r2SCAN+rVV10 predicts that Ce2GeBr2 (R-3m) has a ΔEf of -1.62 eV per atom. r2SCAN gives Sm3Rh2 (R-3) a ΔEf of -0.71 eV per atom.